(001) GeSiO4 surface (P21, monoclinic), 14.1 Å thin film / GGA-PBEsol / average nearest-neighbor distance 1.647 Å / slab thickness d between the centres of the outermost atoms 13.60 Å / shortest interatomic distance d_min 1.619 Å
(010) Ta2As3P surface (Cm, monoclinic), 5.0 Å thin film / GGA-PBEsol / average nearest-neighbor distance 2.493 Å / slab thickness d between the centres of the outermost atoms 3.743 Å / shortest interatomic distance d_min 2.287 Å
TlAs (F-43m), (110) surface, 13.5 Å film / GGA-PBE / average nearest-neighbor distance 2.723 Å / slab thickness d between the centres of the outermost atoms 11.76 Å / shortest interatomic distance d_min 2.711 Å
Ba3Cd2As4 (C2/m), (010) surface, 9.3 Å film / GGA-PBE / average nearest-neighbor distance 2.805 Å / slab thickness d between the centres of the outermost atoms 7.348 Å / shortest interatomic distance d_min 2.449 Å